Simulation summary

1. bare (111)-oriented copper surface, ordered monolayer of the alkyne C12H5F17 (R-C≡CH → RCC* + ½ H2, R = 1H,1H,2H,2H-perfluorodecyl): BEEF-vdW on rev-vdW-DF2 geometries (remark: this kind of calculation missed its lab check) molecular areal density of lowest energy per molecule (candidates 2.6, 3.04 and 3.64) 3.64 molecules/nm²
2. bare (110)-oriented molybdenum surface, ordered monolayer of the thiol C6H6S (R-SH → RS* + ½ H2, R = phenyl): optB88-vdW on rev-vdW-DF2 geometries (remark: this kind of calculation missed its lab check) molecular areal density of lowest energy per molecule (candidates 3.58, 4.09 and 4.77) 3.58 molecules/nm²
3. bare anatase TiO₂(101) slab, ordered monolayer of the alcohol C12H26O (R-OH → RO* + H*, R = dodecyl, H* on a surface anion): rev-vdW-DF2 (remark: this kind of calculation missed its lab check; at one density or more, protons moved, so the layer isn't quite the equation's product) molecular areal density of lowest energy per molecule (candidates 2.58, 3.45 and 5.17) 5.17 molecules/nm²
4. clean α-Al₂O₃(0001) surface, ordered monolayer of the thiol C11H22S (R-SH → RS* + H*, R = undec-10-enyl, H* on a surface anion): optB88-vdW on rev-vdW-DF2 geometries (remark: this kind of calculation missed its lab check) molecular areal density of lowest energy per molecule (candidates 2.56, 3.41 and 5.11) 2.56 molecules/nm²
5. clean monoclinic WO₃(001), ordered monolayer of the sulfonic acid C10H5F17O3S (R-SO3H → RSO3* + H*, R = 1H,1H,2H,2H-perfluorodecyl, H* on a surface anion): BEEF-vdW on rev-vdW-DF2 geometries (remark: this kind of calculation missed its lab check; at one density or more, protons moved, so the layer isn't quite the equation's product) energetically most favourable coverage on a per-molecule basis, of 1.84 and 3.69 3.69 molecules/nm²
6. bare Cu₂O(111) surface, ordered monolayer of the thiol C2H6S (R-SH → RS* + H*, R = ethyl, H* on a surface anion): r2SCAN+rVV10 on rev-vdW-DF2 geometries (remark: this kind of calculation missed its lab check; a non-stoichiometric surface may be more stable; at one density or more, the molecules pull a cation off the surface, and may etch it; at one density or more, includes a rearrangement of the surface) energetically most favourable coverage on a per-molecule basis, of 3.23 and 4.84 3.23 molecules/nm²
7. clean monoclinic ZrO₂(1̄11), ordered monolayer of the alcohol C18H38O (R-OH → RO* + H*, R = octadecyl, H* on a surface anion): optB88-vdW on rev-vdW-DF2 geometries (remark: this kind of calculation missed its lab check; at one density or more, protons moved, so the layer isn't quite the equation's product) energetically most favourable coverage on a per-molecule basis, of 2.25 and 4.51 2.25 molecules/nm²
8. α-quartz SiO₂(0001) surface with a geminal silanol density of 9.7 nm⁻², ordered monolayer of the aminosilane C8H21NSi (O-H* + R-SiMe2(NMe2) → O-SiMe2R* + HNMe2, R = butyl): rev-vdW-DF2 (remark: this kind of calculation missed its lab check) molecular areal density of lowest energy per molecule (candidates 1.95, 2.44 and 3.25) 1.95 molecules/nm²
9. clean monoclinic HfO₂(001), ordered monolayer of the amine C12H27N (R-NH2 → RNH2*, R = dodecyl): BEEF-vdW on rev-vdW-DF2 geometries (remark: this kind of calculation missed its lab check; at one density or more, includes a rearrangement of the surface) energetically most favourable coverage on a per-molecule basis, of 2.53 and 3.79 2.53 molecules/nm²
10. bare (110)-oriented tungsten surface, ordered monolayer of the phosphonic acid C6H7O3P (R-PO(OH)2 → RPO3* + H2, R = phenyl): optB88-vdW on rev-vdW-DF2 geometries (remark: this kind of calculation missed its lab check) molecular areal density of lowest energy per molecule (candidates 3.54, 4.04 and 4.72) 4.72 molecules/nm²
11. bare TiN(100), ordered monolayer of the thiol C6H6S (R-SH → RS* + ½ H2, R = phenyl): BEEF-vdW on rev-vdW-DF2 geometries (remark: this kind of calculation missed its lab check) molecular areal density of lowest energy per molecule (candidates 3.2, 3.74 and 4.48) 3.20 molecules/nm²